First-principles data

Task: estimate the DFT (r2SCAN) result for LuMn2Ge2 (I4/mmm).
Answer: CIELAB lightness L* 73, CIELAB red-green coordinate a* 0.00, CIE b* -1 and chroma C* 1

Q: What does DFT (r2SCAN) give for Hf4SbAsP2 (P-6m2)?
A: The CIELAB lightness L* is 72, the CIELAB red-green coordinate a* is 3, the CIE b* is -1 and the chroma C* is 3.

Q: What does DFT (r2SCAN) give for YTiAs (P4/nmm)?
A: The CIELAB lightness L* is 71, the CIELAB red-green coordinate a* is -2, the CIE b* is 6 and the chroma C* is 6.

Q: What does DFT (r2SCAN) give for Y2PtAuIn4 (Amm2)?
A: The CIELAB lightness L* is 80, the CIELAB red-green coordinate a* is 1, the CIE b* is 2 and the chroma C* is 3.

Task: estimate the DFT (r2SCAN) result for BaLa5In6 (P2/m).
Answer: CIELAB lightness L* 82, CIELAB red-green coordinate a* -1, CIE b* 4 and chroma C* 4

Task: estimate the DFT (r2SCAN) result for Rh4GeSb3 (Pm).
Answer: CIELAB lightness L* 77, CIELAB red-green coordinate a* -1, CIE b* 5 and chroma C* 5

Q: What does DFT (r2SCAN) give for BaAg6Zn2 (P4/mmm)?
A: The CIELAB lightness L* is 92, the CIELAB red-green coordinate a* is -1, the CIE b* is 3 and the chroma C* is 3.

Q: What does DFT (r2SCAN) give for LaPt3Si (I4mm)?
A: The CIELAB lightness L* is 77, the CIELAB red-green coordinate a* is -4, the CIE b* is 5 and the chroma C* is 6.

Q: What does DFT (r2SCAN) give for Ti2V3Cr (R-3m)?
A: The CIELAB lightness L* is 83, the CIELAB red-green coordinate a* is 0.00, the CIE b* is 3 and the chroma C* is 3.

Q: What does r²SCAN+rVV10 give for ScTe3 (Cmcm)?
A: The CIELAB lightness L* is 76, the CIELAB red-green coordinate a* is 1, the CIE b* is 1 and the chroma C* is 2.

Q: What does r²SCAN+rVV10 give for SrPd2Bi (R-3m)?
A: The CIELAB lightness L* is 74, the CIELAB red-green coordinate a* is 3, the CIE b* is 19 and the chroma C* is 19.

Q: What does DFT (r2SCAN) give for ZrTi2Nb (P4/mmm)?
A: The CIELAB lightness L* is 76, the CIELAB red-green coordinate a* is 2, the CIE b* is 1 and the chroma C* is 2.